Compound, Method, Remark, Result
tetragonal MnO₂(110) on a tetragonal CuInS₂(101) substrate, r2SCAN+rVV10, -, work of separation 1.32 J/m^2; shortest distance across the interface 2.16 Å; interface dipole Δ 1.70 eV
Fm-3m NbN(100) on I23 Bi12SiO20(100), r2SCAN+rVV10, this method failed a lab check: work of separation, work of separation 1.87 J/m^2
cubic AlP(110) on a tetragonal Si₃Ge(112) [diamond structure (110)] substrate, r2SCAN+rVV10, -, work of separation 2.64 J/m^2; shortest distance across the interface 2.29 Å; interface dipole Δ -0.353 eV
P63/mmc Ru(10-10) on Fm-3m TiC(100), r2SCAN+rVV10, -, work of separation 3.76 J/m^2; shortest distance across the interface 2.00 Å; contact potential across the interface 0.197 eV
"orthorhombic LaRh(010) on a fluorite-type NiSi₂(110) substrate, lattice match 2", r2SCAN+rVV10, -, work of separation 2.16 J/m^2; shortest distance across the interface 2.39 Å; contact potential across the interface -1.83 eV
orthorhombic LaGaO₃(110) on a rhombohedral NaBiO₃(0001) substrate, r2SCAN+rVV10, -, work of separation 0.845 J/m^2; shortest distance across the interface 2.23 Å; interface dipole Δ 1.38 eV
fluorite-type HgF₂(110) on a monoclinic Al₂O₃(100) substrate, r2SCAN+rVV10, -, work of separation 1.09 J/m^2; shortest distance across the interface 1.83 Å; interface dipole Δ -0.573 eV
Bi(0001) on ZrSiO4(101) (zircon structure), r2SCAN+rVV10, this method failed a lab check: a work of adhesion's change between two substrates, work of separation 0.460 J/m^2; work of adhesion (limited to the metal's work of cohesion) 0.459 J/m^2; wetting angle θ 61.7 deg